First-principles data

* MgLu3Rh3Cu2 (Amm2): r2SCAN volume 18 Å³/atom
* (101)-oriented Hf4TaN4 surface (I4/m), slab thickness = 11.4 Å: r²SCAN+SOC (remark: doubtful: it includes the strain energy of another functional's geometry) surface formation energy 2.6 J m⁻²
* Zn2PN3 (Cmc21), Ni atom occupying a P lattice site (Ni_P), dopant: Ni, 12.5%: r²SCAN-L total magnetization of the cell 1 Bohr magnetons, highest spin magnetic moment among all atomic sites 0.508 Bohr magnetons
* ScGeSe3 (Cmc21), two-dimensional structure, 1L nanosheet: LDA (VWN) theoretical E_gap 0.0 eV
* RbAlS2 (C2/c): HSE06 average distance between S and its 2 nearest neighbours 2.251 Å
* La2AgAs2S (C2/m): HSE06 average distance between S and its 4 nearest neighbours 2.780 Å
* (010)-oriented La6P5S surface (C2/m), slab thickness = 12.6 Å: HSE03 (remark: doubtful: it includes the strain energy of another functional's geometry) surface formation energy 1.4 J m⁻²
* YCo2BGe, (100) thin film, ~7 Å thick, indexed on the ordered crystal's axes, outermost Co replaced by Pt: BLYP electron work function 3.5 eV